{"compound": "SrZr2O5", "space_group": "P1", "method": "r2SCAN", "net magnetic moment μ [μB per atom]": 0.00}